Calculated properties

InGa3Te3S [#156], neutral missing gallium atom (VGa) (site 2 of 3), 32-atom supercell, elemental reference states / r²SCAN+D3(BJ) (remark: doubtful: it includes the strain energy of another functional's geometry) / defect formation energy 2.41 eV